DFT results

1. (10-10) 2H-SiGe surface, 16.9 Å film, hydrogen-capped: SCAN electron affinity 3.63 eV
2. (0001) MgGeO3 ilmenite surface, 4.6 Å film: LDA electron affinity 2.22 eV
3. AlGaInAs3, (010) slab, about 10 Å thick ({100} on the underlying tetragonal axes), with Sb for the outermost As: PW91 electron affinity 4.12 eV
4. (10-10) hexagonal H4NF surface, 3.8 Å film: HSEsol electron affinity 0.70 eV
5. cassiterite (SnO2), (001) surface plane, 9.7 Å film: PBE+D3(BJ) electron affinity 5.97 eV; vs experimental value: SnO2 (P42/mnm): electron affinity 4.9 eV
6. (0001) Ga2Se3 surface in R-3c, #167, 8.8 Å film: PBEsol electron affinity 5.45 eV
7. ZrHf2S6 in R-3, #148, atomically thin sheet, 2 layers: optB88-vdW electron affinity 5.54 eV
8. (100) Al2GaSb3 surface in Imm2, #44, 4.4 Å film: PBEsol electron affinity 3.77 eV
9. ZnSnSe2 in R3m, #160, atomically thin sheet, 2 layers: HSE06@PBE (remark: doubtful) electron affinity 3.79 eV
10. ReMo2NbS8 in Pm, #6, atomically thin sheet, 1 layer: rev-vdW-DF2 electron affinity 4.49 eV
11. (100) Si3GeSn2 surface in Imm2, #44, 4.1 Å film, hydrogen-capped: PBEsol electron affinity 3.49 eV
12. (001) ZnMgO2 surface in I4_1/amd, #141, 4.3 Å film: LDA electron affinity 3.94 eV
13. (001) rock-salt GaN surface, 8.5 Å film: r2SCAN+D3(BJ) electron affinity 4.31 eV; vs experimental value: GaN (P63mc): electron affinity 4.1 eV (n-type)
14. SnCdS2 in R3m, #160, atomically thin sheet, 1 layer: r2SCAN+D3(BJ) (remark: doubtful) electron affinity 5.39 eV
15. (10-10) hexagonal GaP surface, 9.9 Å film: PBE electron affinity 3.79 eV; vs experimental value: GaP (cubic, F-43m): electron affinity 4 eV
16. (11-20) InLiO2 surface in R-3m, #166, 7.9 Å film: LDA electron affinity 4.28 eV
17. (001) rutile MgF2 surface in P4_2/mnm, #136, 7.5 Å film: PW91 electron affinity 1.79 eV
18. Zn2SeTe in P3m1, (11-20) surface, 6.3 Å film: PBE electron affinity 3.60 eV
19. Bi2Te3 in R-3m, #166, atomically thin sheet, 3 layers: r2SCAN+D3(BJ) electron affinity 4.38 eV; vs experimental value: Bi2Te3 (R-3m): electron affinity 5.2 eV
20. dreyerite (VBiO4), (110) surface plane, 7.7 Å film: PW91 electron affinity 5.31 eV
21. delta-GaSe in P6_3mc, #186, atomically thin sheet, 2 layers: rev-vdW-DF2 electron affinity 4.33 eV; vs experimental value: GaSe (phase not stated): electron affinity 3.35 eV
22. Sn3GeSe8 in P-3m1, #164, atomically thin sheet, 2 layers: LDA electron affinity 5.70 eV
23. Sb2Se3 in Pnma, sheet, 1 layer: r2SCAN+D3(BJ) electron affinity 4.29 eV; vs experimental value: Sb2Se3 (Pnma): electron affinity 4.15 eV
24. (11-20) wurtzite InSb surface, 6.9 Å film: PBEsol electron affinity 4.30 eV; vs experimental value: InSb (F-43m): electron affinity 4.59 eV (300 K)